## CuInO2 (No. 156), ε_[0001] = +1%, uniaxial
PET-OMAD-S (machine-learned potential) results
energy relative to the unstrained cell: 0.365 meV/atom
uniaxial stress, positive in tension: 0.829 GPa

## Zn2SnSiO6 (R3), +1.6% biaxial strain in the (0001) plane
PET-OMAD-S (machine-learned potential) results
energy relative to the unstrained cell: 6.800 meV/atom
mean in-plane stress, positive in tension: 6.563 GPa

## ScGaIn2O6 (No. 146), sheared by +1.8% between the [11-20] and [0001] axes
PET-OMat-S+D3(BJ) (machine-learned potential) results
energy relative to the unstrained cell: 0.848 meV/atom
shear stress: 1.220 GPa

## Ba2ZrTiO6 (No. 225), (001) in-plane biaxial strain of -1%
DFT (r2SCAN) results
energy relative to the unstrained cell: 3.111 meV/atom
mean in-plane stress, positive in tension: -3.710 GPa

## Mg3Al2N4 (C2/c), +3% uniaxial strain along [001]
PET-MAD-S 1.6 (machine-learned potential) results
energy relative to the unstrained cell: 4.381 meV/atom
uniaxial stress, positive in tension: 4.485 GPa

## CaCuV4O12 (No. 2), (001) in-plane biaxial strain of +1.5%
PET-OMat-S (machine-learned potential) results
energy relative to the unstrained cell: 1.387 meV/atom
mean in-plane stress, positive in tension: 1.005 GPa

## LiAgP2S6 (No. 5), (010) in-plane biaxial strain of -1%
DFT (PBEsol) results
energy relative to the unstrained cell: 0.699 meV/atom
mean in-plane stress, positive in tension: -0.464 GPa

## ZrTiSi4 (F222), +3.38% shear strain between [010] and [100]
PET-OMat-S (machine-learned potential) results
energy relative to the unstrained cell: 4.863 meV/atom
shear stress: 2.907 GPa

## GeSi2O6 (C222), +2% biaxial strain in the (100) plane, other dimensions held
DFT (PBEsol) results
energy relative to the unstrained cell: 8.676 meV/atom
mean in-plane stress, positive in tension: 4.821 GPa

## BaPbTi2O6 (No. 123), (001) in-plane biaxial strain of -0.75%
DFT (PBE) results
remark: doubtful: it includes the strain energy of another functional's geometry
energy relative to the unstrained cell: 6.974 meV/atom

## AgAlMo2O8 (No. 3), (001) biaxial strain, ε∥ = -4.5%, ε⊥ = 0
DFT (PBE) results
energy relative to the unstrained cell: 47.48 meV/atom
mean in-plane stress, positive in tension: -16.43 GPa

## cristobalite-type GeO2 (No. 92), ε_[110] = -0.5%, uniaxial
SevenNet-0 (machine-learned potential) results
energy relative to the unstrained cell: 0.037 meV/atom
uniaxial stress, positive in tension: -0.150 GPa